Na3MnO4F2 (No. 5) by HSE06 hybrid DFT → calculated direct gap E_g^dir 3.37 eV
cubic perovskite barium metasilicate by HSE06 hybrid DFT → calculated direct gap E_g^dir 3.26 eV
Na5(CN2)2(N3) (No. 8) by HSE06 hybrid DFT → calculated direct gap E_g^dir 4.42 eV
Hg2GeS4 (No. 82) by HSE06 hybrid DFT → calculated direct gap E_g^dir 2.01 eV
InAlS3 (No. 9) by HSE06+D3 → calculated direct gap E_g^dir 2.79 eV, mass density 3.44 g cm⁻³, ΔE vs. competing phases 66 meV atom⁻¹
Rb2TaSbO6 (No. 225) by HSE06 hybrid DFT → calculated direct gap E_g^dir 3.98 eV, calculated band gap with SOC 3.94 eV
In3AsSe2S (No. 31) by HSE06+D3 → calculated direct gap E_g^dir 1.73 eV, mass density 5.33 g cm⁻³, ΔE vs. competing phases 22 meV atom⁻¹
Mg2CdAs2 (No. 156) by HSE06 hybrid DFT → calculated direct gap E_g^dir 0.95 eV, mass density 4.75 g cm⁻³
RaSCl6 (No. 166) by r2SCAN+rVV10 → calculated direct gap E_g^dir 2.06 eV
magnesium telluride (No. 225) by HSE06 hybrid DFT → calculated direct gap E_g^dir 3.10 eV [measured: MgTe (zincblende, F-43m): band gap 3.4 eV (direct, low temperature)]
Bi2HfWO8 (No. 5) by HSE06 hybrid DFT → calculated direct gap E_g^dir 4.29 eV
SrS4O13 (No. 15) by HSE06 hybrid DFT → calculated direct gap E_g^dir 6.99 eV